Computed values

HfZrCN (P2_1/m) | TPSS (remark: doubtful: it includes the strain energy of another functional's geometry) | energy relative to the P2/m order with 25% unlike pairs: -0.626 meV/atom